Calculated properties

Formula & Case & Theory & Remark & O 1s XPS binding energy shift (initial-state approximation) referenced to the mean of all O sites in the defect-free film [eV] & Initial-state ΔBE(O 1s) vs. the same atom without the defect [eV] \\
\hline
amorphous-phase InGaZnO4 & O atom (bonded to 1 In, 1 Ga and 1 Zn; 2.75 Å from the defect) at an O vacancy holding one H (charge +1; as H on metal; the missing O was bonded to 3 In and 1 Zn; nearest metals Zn at 1.9 Å, In at 2.0 Å, In at 2.4 Å, In at 2.4 Å and Ga at 3.5 Å) & r²SCAN & not checked against measurements; a learned potential made the glass; without the cell's charged background, about 0.2 eV higher per unit of positive charge; with the core hole its sign may differ & 0.23 & 0.30 \\